Calculated properties

GGA-PBE gives NiPdZn$_{2}$ in P4/mmm a min. optical phonon freq. at Γ (imag. as negative) of 139.2 cm^-1.
GGA-PBE gives AgLi$_{2}$ in P6/mmm a min. optical phonon freq. at Γ (imag. as negative) of -95.20 cm^-1.
GGA-PBE predicts that ordered Mg$_{0.5}$Zn$_{0.5}$O in P4/mmm (-1.6% uniaxial strain along [110]) has a min. optical phonon freq. at Γ (imag. as negative) of 171.7 cm^-1 and a mean electronic dielectric constant ε$_{∞}$ of 4.288.
GGA-PBEsol predicts that ordered Hf$_{0.5}$Zr$_{0.5}$O$_{2}$ in P$\bar{4}$m2 (-1% uniaxial strain along [001]) has a min. optical phonon freq. at Γ (imag. as negative) of 106.3 cm^-1 and a mean electronic dielectric constant ε$_{∞}$ of 5.389.
GGA-PBEsol predicts that ordered Sn$_{0.4}$Si$_{0.6}$ in R$\bar{3}$m (on the lattice of Ge2Si3) has a min. optical phonon freq. at Γ (imag. as negative) of -30.65 cm^-1.
GGA-PBEsol predicts that InPb$_{2}$ in I4/mmm has a min. optical phonon freq. at Γ (imag. as negative) of 66.39 cm^-1.
EAM (force field) predicts that AgAl$_{2}$Ti in R3m has a min. optical phonon freq. at Γ (imag. as negative) of 62.61 cm^-1.
PET-OMat-S+D3(BJ) (machine-learned potential) predicts that Al$_{2}$BrCl$_{2}$P in P2/m has a min. optical phonon freq. at Γ (imag. as negative) of 26.16 cm^-1.
GGA-PBEsol predicts that CsCl-type BrRb in Pm$\bar{3}$m (+2.25% uniaxial strain along [110]) has a min. optical phonon freq. at Γ (imag. as negative) of 64.49 cm^-1.
LDA predicts that B$_{2}$NP in R3m (-2.4% biaxial strain in the (0001) plane) has a min. optical phonon freq. at Γ (imag. as negative) of 294.9 cm^-1.
SevenNet-l3i5 (machine-learned potential) gives ordered Zr$_{0.5}$Ti$_{0.5}$O in P$\bar{6}$ a min. optical phonon freq. at Γ (imag. as negative) of 119.4 cm^-1.
GGA-PBEsol gives Mg3AsH3 in Pm-3m a min. optical phonon freq. at Γ (imag. as negative) of -284.2 cm^-1, a mean electronic dielectric constant ε$_{∞}$ of 6.218, a long-wavelength index of refraction (isotropic average) of 2.494 and a birefringence (n$_{e}$ − n$_{o}$) of 0.000.